Simulation summary

NbMo4Pt2Cu (P-4m2, tetragonal), point defect Pd_Cu, site fraction 1/4
functional: r2SCAN+rVV10
mean density of states in a window of roughly ±0.4 eV centred on E_F: 0.751 states/eV per atom

ordered Ba0.0625Sr0.9375 (P4/mmm, tetragonal)
functional: r2SCAN+D3(BJ)-ATM+SOC
mean density of states in a window of roughly ±0.4 eV centred on E_F: 1.250 states/eV per atom

LaZrCo10 (Pmmm, orthorhombic), neutral point defect H_i, 24-atom supercell
functional: GGA-PBEsol
mean density of states in a window of roughly ±0.4 eV centred on E_F: 1.370 states/eV per atom
DOS spin polarization near E_F: -60.24 %
total magnetization of the cell: 25.77 μ_B
highest spin magnetic moment among all atomic sites: 1.535 μ_B

β-WB (Cmcm)
functional: HSE
mean density of states in a window of roughly ±0.4 eV centred on E_F: 0.305 states/eV per atom

Pt12HfIn7 (P-6m2, hexagonal), dopants close together
functional: HSE
mean density of states in a window of roughly ±0.4 eV centred on E_F: 0.195 states/eV per atom

CoAg (P-3m1, trigonal), point defect Cd_Ag (site 3 of 3), with 4.17% cadmium
functional: GGA-PBEsol
mean density of states in a window of roughly ±0.4 eV centred on E_F: 0.836 states/eV per atom
DOS spin polarization near E_F: -56.91 %
total magnetization of the cell: 38.42 μ_B
highest spin magnetic moment among all atomic sites: 1.721 μ_B

GeSi7C7Sn (Cm, monoclinic)
functional: HSE
mean density of states in a window of roughly ±0.4 eV centred on E_F: 0.067 states/eV per atom

Ce4B3C5 (Pmm2)
functional: HSE
mean density of states in a window of roughly ±0.4 eV centred on E_F: 0.330 states/eV per atom

ordered NbW0.5Mo0.5 (F-43m, cubic)
functional: GGA-PBEsol
mean density of states in a window of roughly ±0.4 eV centred on E_F: 0.640 states/eV per atom

Pt4Cu (C2/m, monoclinic), point defect Cd_Cu, site fraction 1/6
functional: BLYP
remark: doubtful: the average over energy may be far from the value at the Fermi level itself, and can even change the other way
mean density of states in a window of roughly ±0.4 eV centred on E_F: 1.084 states/eV per atom

ZrV4W (F-43m), neutral Zr-on-W antisite, 24-atom cell
functional: r²SCAN
mean density of states in a window of roughly ±0.4 eV centred on E_F: 1.343 states/eV per atom

Hf8Al4CN3 (P-3m1)
functional: GGA-PBEsol
mean density of states in a window of roughly ±0.4 eV centred on E_F: 0.336 states/eV per atom